Calculated properties

* palladium disulfide (space group Pbca), -2% uniaxial strain along [001]: PBE+D3(BJ) (remark: doubtful: the k-mesh, or the interpolation on it, may be too coarse) total energy per atom referenced to zero strain 0.684 meV/atom, applied uniaxial stress (σ > 0 for tension) -0.610 GPa
* GeSi6C (space group Pm), +3% biaxial strain in the (010) plane, other dimensions held: GGA-PBEsol total energy per atom referenced to zero strain 23.27 meV/atom, direction-averaged in-plane stress σ_ip (positive for tension) 6.765 GPa
* Sc3InN4 (space group P4/mmm), +2% uniaxial strain along [100]: GGA-PBEsol total energy per atom referenced to zero strain 4.899 meV/atom, applied uniaxial stress (σ > 0 for tension) 6.852 GPa
* Ga3Al3As5Sb (space group P3m1), -3% biaxial strain in the (10-10) plane: GFN1-xTB (tight binding) total energy per atom referenced to zero strain 14.47 meV/atom, direction-averaged in-plane stress σ_ip (positive for tension) -3.371 GPa
* K2SnGeCl6 (space group Pm), +1.5% biaxial strain in the (100) plane, other dimensions held: GGA-PBEsol total energy per atom referenced to zero strain 0.553 meV/atom, direction-averaged in-plane stress σ_ip (positive for tension) 0.319 GPa
* LiBaP (space group P-62m), +2.4% biaxial strain in the (0001) plane: GGA-PBEsol total energy per atom referenced to zero strain 5.098 meV/atom, direction-averaged in-plane stress σ_ip (positive for tension) 1.331 GPa
* TiMo2NiSi4 (space group Pm), -3% uniaxial strain along [100]: SevenNet-0 (machine-learned potential) (remark: doubtful: it relaxed to a cell whose proportions differ from the given one's by over 8%) total energy per atom referenced to zero strain 4.751 meV/atom, applied uniaxial stress (σ > 0 for tension) -3.657 GPa
* HfSnSi2O8 (space group I-4m2), +1% biaxial strain in the (110) plane: GGA-PBE total energy per atom referenced to zero strain 2.012 meV/atom, direction-averaged in-plane stress σ_ip (positive for tension) 3.003 GPa